Computed values

compound  space group  system  functional  remark  result
CoCl<sub>2</sub>(a) → CoCl(a) + Cl(a) on CoAl(110)-Al/Co  -  -  rev-vdW-DF2  this method puts whole depositions too far uphill; the program warned about an electronic state  reaction energy (each species adsorbed separately) -0.54 eV
low-density a-InGaZnO<sub>4</sub> (ρ = 5.24 g/cm³)  -  Ga atom (bonded to 4 O; to 5 O without the defect; 2.01 Å from the defect) at an O vacancy (charge +2; the missing O was bonded to 1 In, 2 Ga and 1 Zn; nearest metals Ga at 1.9 Å, Ga at 2.0 Å, Zn at 2.1 Å, In at 2.5 Å and Zn at 3.7 Å)  LAK on r²SCAN geometries  such values missed their lab check; a learned potential made the glass; includes a lasting rearrangement of the glass  quadrupole coupling C_Q of ⁷¹Ga 23.3 MHz
atomic F adsorbed on H-covered Ru(0001) (1 ML H in fcc sites)  -  coverage of 0.99 nm⁻²  rev-vdW-DF2  not checked against measurements; at best metastable, as a reacted form is lower in r2SCAN+rVV10  adsorption energy (negative if bound) -3.09 eV; adsorption energy (against half a free F2 molecule) -1.91 eV
3C-SiC  F-43m  Rh on C's site  DD-RSH-CAM  -  highest stable charge 1 e; lowest stable charge 0.00 e